* YMn2S4 (P-1): r2SCAN electron effective mass at 3° from the a axis 0.96 m_0, effective mass mn* for electrons 6° away from [01−1] 2.9 m_0, effective mass mn* for electrons 29° away from [1−1−1] 7.3 m_0
* Rb2AgCdBr5 (Cmc21): r2SCAN+rVV10 shifted to the HSE06 gap direct absorption onset at α = 1 μm⁻¹ 3.53 eV, calculated offset of the absorption onset above the band gap 0.40 eV, direct absorption onset at α = 10 μm⁻¹ 4.77 eV, optical absorption coefficient for vertical transitions at a wavelength of 589 nm 0.00 per μm, photovoltaic efficiency limit of a 0.5 μm film from direct optical transitions 1.5 %
* C9H6EuN3O7 (P-1, #2): HSE06 calculated energy gap 1.9 eV
* InGaSn (I4mm): r2SCAN density of states at the Fermi level 0.41 per eV per atom
* Ba2RuAuN (P4/mmm, #123): r2SCAN+rVV10 DOS at EF with SOC 0.39 per eV per atom
* Rh7Sn (Fm-3m): r2SCAN absorption cross section per particle volume (C_abs/V) for a small sphere immersed in water, 400 to 700 nm 12 μm²/μm³, absorption cross section per particle volume (C_abs/V) for a small sphere immersed in water, 700 to 1350 nm 2.2 μm²/μm³
* Ti3NiPt2 (Cmmm, #65): r2SCAN density of states at the Fermi level 0.67 per eV per atom
* CuGaCr4Se8 (F-43m, #216): HSE06 calculated energy gap 0.3 eV
* barium cobalt arsenate (R-3, #148): r2SCAN+U average Bader volume per Ba atom 24.9 Å³, average Bader volume per Co atom 8.7 Å³, average Bader volume per As atom 7.7 Å³, average Bader volume per O atom 14.1 Å³
* Ni3Pt2Cu (C2/m, #12): r2SCAN Ni 3d contribution to N(EF) in states per eV per Ni atom 1.29, Pt 5d contribution to N(EF) in states per eV per Pt atom 0.66, Cu 3d contribution to N(EF) in states per eV per Cu atom 0.26
* La3Cu2In9 (Immm, #71): r2SCAN G-modulus 31.9 GPa, Young's modulus (Y) 81.7 GPa, Poisson's ratio (μ) 0.28, ρ 7.55 g/cm³, bulk modulus 62.2 GPa, universal elastic anisotropy index 0.34
* Na4LiBiO5 (C2/m, #12): HSE06 calculated Eg (direct) 2.61 eV, calculated electronic band gap Eg with SOC included 2.50 eV, calculated direct gap Eg,dir with spin-orbit coupling included 2.64 eV